Simulation summary

Al8Ge (I4/mmm), Ga substituting for Al (next to 11 Al and 1 Ge), 1 in 24 by PBEsol+D3(BJ) => density of states within about 0.4 eV of the Fermi level 0.430 states/eV per atom
HfTiMoPd (P4mm) by DFT (LDA) => density of states within about 0.4 eV of the Fermi level 0.726 states/eV per atom
Ti5Ni7 (No. 164), Al incorporated on the Ni sublattice (12-fold site), sublattice concentration 1/21 by DFT-HSE06 => density of states within about 0.4 eV of the Fermi level 0.747 states/eV per atom
MoSi2-type Au2Al (No. 139) by DFT (LDA) => density of states within about 0.4 eV of the Fermi level 0.236 states/eV per atom
In5BN3P3 (No. 156) by DFT-HSE06 => density of states within about 0.4 eV of the Fermi level 0.053 states/eV per atom, shear modulus (Hill average) 41.54 GPa, Young's modulus (Hill average) 109.7 GPa, elastic constant C11 148.1 GPa, elastic constant C12 68.95 GPa, elastic constant C13 65.89 GPa
Cu9Zn2Ge (No. 123), Al incorporated on the Zn sublattice, sublattice concentration 1/8 by HISS => density of states within about 0.4 eV of the Fermi level 0.197 states/eV per atom
HfTiF6 (Fm-3m), O substituting for F, 16.7% O by DFT (LDA) => density of states within about 0.4 eV of the Fermi level 0.397 states/eV per atom, spin polarisation near the Fermi level 76.88 %, net spin moment of the cell 1 μB, largest spin moment on one atom 0.830 μB
Mg4Rh2Ag3 (No. 164), neutral vacancy on the Rh sublattice, 36-atom simulation cell by DFT-r2SCAN => density of states within about 0.4 eV of the Fermi level 0.318 states/eV per atom
LaAl2Si2 (No. 164), neutral interstitial Al, 45-atom simulation cell by DFT-HSE06 => density of states within about 0.4 eV of the Fermi level 0.278 states/eV per atom
Sc6Ru5 (No. 71) by DFT-HSE06 => density of states within about 0.4 eV of the Fermi level 0.423 states/eV per atom
Hf3Rh2In3 (No. 189) by DFT-r2SCAN => density of states within about 0.4 eV of the Fermi level 0.438 states/eV per atom
Zr8C5N3 (No. 166) by SOGGA => density of states within about 0.4 eV of the Fermi level 0.238 states/eV per atom